clean Cu(111) surface, surface Cu atom (bonded to 9 Cu, and to In of the adsorbate; level with the adsorbate-free surface's top heavy atom; one of 3 alike) beside intact adsorbed InMe3, coverage 1.14 per nm²
functional: r²SCAN+rVV10
remark: at best metastable, as a reacted form is lower
shortest Cu–Cu bond length: 2.50 Å
maximum bond distance r_max(Cu–Cu): 2.53 Å
r(Cu_surf–In_ads): 2.82 Å